In the lab, Mg0.5Zn0.5O (alloy) shows a band gap of 4.5 eV (film). Calculations on MgZnO2 [R3m] (-4.5% biaxial strain in the (0001) plane) with GW (G0W0 from PBE) yield a calculated bandgap of 3.36 eV.
With r2SCAN, we obtain for ordered Ga₀.₅Al₀.₅P₀.₅Sb₀.₅ [R3m, No. 160] ((101̄0) in-plane biaxial strain of +3%, no out-of-plane cell relaxation) a calculated bandgap of 0.42 eV.
With PBEsol, we obtain for ordered Zr₀.₅Hf₀.₅N [P6̄m2, No. 187] a calculated bandgap of 0.00 eV.
Calculations on AlInMgO₄ [Imma, No. 74] ([001] axis strained by +2%, remaining dimensions unchanged) with PBEsol yield a calculated bandgap of 2.55 eV.